formula  symmetry  system  method  lattice thermal conductivity [W/(m K)]  lattice thermal conductivity κl in the absence of isotopic disorder [W/(m K)]  lattice thermal conductivity at a grain size of 100 nm [W/(m K)]  phonon thermal diffusivity [mm²/s]  CV per unit volume [MJ/(m³ K)]  mode-heat-capacity-weighted average anharmonic linewidth as a percentage of frequency
Ga1 N1 O1 Zn1  Pmc21  for T = 600 K  r2SCAN  17  17  9.1  5.1  3.27  2.2